- PtIrSi2 in Pmn21, #31: DFT (LDA) N(E) within ~0.2 eV of EF 0.134 states/eV per atom
- ReMoS2Te2, sheet, +2.4% uniaxial strain along a shortest lattice vector, other dimensions held: DFT-PBEsol N(E) within ~0.2 eV of EF 0.572 states/eV per atom, strain energy 5.153 meV/atom, 2D uniaxial stress σ (positive in tension) 2.003 N/m
- Pd6GeSi2 in P-6: DFT-PBEsol N(E) within ~0.2 eV of EF 0.232 states/eV per atom
- orthorhombic WP2: DFT-PBE N(E) within ~0.2 eV of EF 0.187 states/eV per atom, total energy with respect to the C2/m structure -14.09 meV/atom
- TiV2Si6 in C222: PW91 N(E) within ~0.2 eV of EF 0.349 states/eV per atom
- 1T-TaS2: LAK N(E) within ~0.2 eV of EF 0.447 states/eV per atom, average Fermi velocity 5.814 10⁵ m/s
- In3La in Pm-3m, #221: LDA+SOC N(E) within ~0.2 eV of EF 0.526 states/eV per atom
- V3C2F in P-4m2, -1.2% biaxial strain in the (001) plane: DFT-PBE N(E) within ~0.2 eV of EF 0.834 states/eV per atom, spin polarization P close to the Fermi level 12.92 %, largest local magnetic moment (spin contribution) 0.605 μ_B, strain energy 3.374 meV/atom, mean in-plane stress σ∥ (positive = tensile) -3.841 GPa